Calculated properties

The (010) surface of HfTi3N2 (space group Amm2) (10.4 Å film) was studied in PBE (remark: doubtful: it includes the strain energy of another functional's geometry), where its surface energy equals 2.17 J/m².
Within r²SCAN+rVV10, the (0 0 1) surface of Pd4Se (space group No. 114) (11.3 Å film) (remark: doubtful: it includes the strain energy of another functional's geometry) is found to have a surface energy of 1.56 J/m².
The point defect Au(Mg) in sellaite (MgF2) (under +1.5% of biaxial strain in the (001) plane, 1 in 8) was studied in PBE, where its substitution energy equals 9.07 eV.
LiAlH4 (space group No. 215) was studied in r²SCAN+rVV10, where its computed widest gap near the Fermi level equals 4.404 eV and its computed gap between filled and empty levels equals 4.404 eV.